Calculated properties

SiCl3N(CH3)2* dissociation to N(CH3)2* and SiCl3* on the silicon-terminated hexagonal MoSi2(10-11) surface was studied in rev-vdW-DF2 (remark: this method missed its lab check), where its activation barrier relative to the adsorbed reactant equals 1.03 eV and its transition-state energy referenced to the vapour-phase reactant equals 0.37 eV.

copper dialuminide (CuAl2) (space group I4/mcm) (at stoichiometry) was studied in PBEsol + transition-state theory with r²SCAN vibrations (remark: the same calculation in r2SCAN missed its lab check on diffusion in compounds; a lower path may exist), where its in-plane (basal) diffusion activation energy Q of Cu at 300 °C (net atomic transport, not tracer) equals 2.26 eV, its lg(D⊥c/(cm²/s)) of Cu, net-transport non-tracer diffusivity, T = 100 °C equals -30.4, its lg(D⊥c/(cm²/s)) of Cu, net-transport non-tracer diffusivity, T = 300 °C equals -19.8 and its lg(D⊥c/(cm²/s)) of Cu, net-transport non-tracer diffusivity, T = 400 °C equals -16.8.

Within RPBE, Fe at the Σ9 (114)[1-10] symmetric tilt grain boundary in bcc Mo (one solute atom per 0.84 nm²) (remark: only its sign in r2SCAN was checked against measurements) is found to have a ΔW_sep per solute atom (Rice-Wang), as-cleaved solute site, negative for embrittlement of 0.15 eV.

Within PBEsol on r²SCAN+rVV10 geometries, rutile TiO2 ((100) film at -1% biaxial strain, space group Pnnm, the ideal rutile cell's axes) (remark: not checked against measurements) is found to have an average BEC of Ti along a of 6.34 e, a mean Ti BEC along b of 6.13 e, an avg. Ti Born effective charge (BEC, cc component) of 7.65 e, an average BEC of O along a of -3.17 e, a mean O BEC along b of -3.06 e and an avg. O Born effective charge (BEC, cc component) of -3.83 e.

Within rev-vdW-DF2, the reaction of adsorbed Zn(C2H5) with adsorbed RuOF4 to form adsorbed Zn(C2H5)F and RuOF3 on Ru(0001) is found to have a d(Ru–F) at the transition state for the bond being cleaved of 2.33 Å, a dTS(Zn-F), forming bond of 3.16 Å, a ν‡ (magnitude of the imaginary frequency, fixed slab) of 83 cm-1, a q_Bader(ads) at the TS of -1.35 e and a ΔZPE‡ (forward) of -0.03 eV.

the reaction Ti(N(CH3)2)2Cl2* + Al* → Ti(N(CH3)2)2Cl* + AlCl* on Al-terminated Al3Ti(110) was studied in RPBE//rev-vdW-DF2 (remark: this method puts whole depositions too far uphill), where its ΔrE for separately adsorbed species equals -0.48 eV.

the reaction SiH3OC(CH3)(CHC(CH3)(O))* → acac* + SiH3* on Si-terminated IrSi(011) (axes b < a < c) (acac: acetylacetonate) was studied in RPBE//rev-vdW-DF2 (remark: not checked against measurements; a lower, chelated state may have been missed), where its ΔrE for separately adsorbed species equals -1.18 eV.

CH2NH2(ads) → CH2(ads) + NH2(ads) on W(110) was studied in harmonic transition-state theory on rev-vdW-DF2 (remark: this method missed its lab check on barriers), where its log10 of the rate constant of the forward reaction in s⁻¹ at 200 °C equals 6.2, its log10 of the rate constant of the forward reaction in s⁻¹ at 300 °C equals 7.5, its log10 of the rate constant of the forward reaction in s⁻¹ at 400 °C equals 8.4 and its base-10 logarithm of the per-site reverse rate constant in s⁻¹ at 300 °C and unit coverages equals -3.1.

A Zn atom (neighbours O at 1.91, 1.95, 2.03 and 2.03 Å; H at 1.78 Å; nearest metal In at 2.91 Å; 1.78 Å from the defect) at an O vacancy holding two H (charge +1; as two H on metals; the missing O was bonded to 3 In and 1 Zn; nearest metals In at 2.0 Å, Zn at 2.1 Å, In at 2.3 Å, In at 2.5 Å and Zn at 3.6 Å) in amorphous mixed oxide of indium, gallium and zinc in the atomic proportions 2:1:2 was studied in HSE06 on r²SCAN geometries (remark: a learned potential made the glass; the structure isn't a minimum in HSE06; the isotropic part lacks core polarization; this form is never the stable one in HSE06), where its ⁶⁷Zn isotropic hf coupling equals -54.6 MHz, its principal ⁶⁷Zn hyperfine coupling constant of smallest magnitude equals -37.6 MHz, its ⁶⁷Zn HFC tensor principal value of intermediate magnitude equals -59.7 MHz and its largest-magnitude principal component of the zinc-67 hyperfine interaction equals -66.6 MHz.

Within PBE0-D3(BJ)//ωB97X-D3(BJ), the gas-phase dissociative electron attachment e⁻ + Ta(NtBu)(NEt2) → Ta(NEt2)⁻ + NtBu (remark: not checked against measurements) is found to have a thermodynamic threshold (T = 0 K) of 5.57 eV.

Within rev-vdW-DF2//r²SCAN+rVV10, the reaction GeH4(g) → GeH3* + H* (dissociative adsorption) at two neighbouring atoms of a step's edge (bare Si and bare Si) on otherwise H-passivated 4H-SiC(000-1) surface with bilayer-high steps (lateral cell area of 2.62 nm²) (remark: r2SCAN+rVV10 missed its lab check on barriers; a barrierless path may exist; a spin crossing wasn't calculated; its electronic state is in doubt) is found to have an activation energy for the back reaction of 2.79 eV.

A Zn atom (bonded to 5 O at 2.01 to 2.18 Å) in amorphous mixed oxide of indium, gallium and zinc in the atomic proportions 1:1:2 (no defects, quench #3) was studied in LAK on r²SCAN geometries (remark: such values missed their lab check; a learned potential made the glass), where its electric quadrupole interaction constant C_Q(⁶⁷Zn) equals 15.6 MHz.